Computed values

When a (116) slab of tetragonal Sr2Ca2As2O (I4/mmm) (outermost layer a half-occupied layer of Sr2O, subsurface As, from the bulk band edges) is calculated with r2SCAN+rVV10, the E_vac − E_CBM is 2.26 eV.